Simulation summary

Crystal, Symmetry, Method, Density [g/cc], Energy above the lowest-energy combination of other phases [meV atom⁻¹], Cohesive energy [eV per atom], D(E_F) [per eV per atom]
tetragonal ThSbAs, No. 139, r²SCAN+rVV10, 8.95, 26, 5.21, 0.26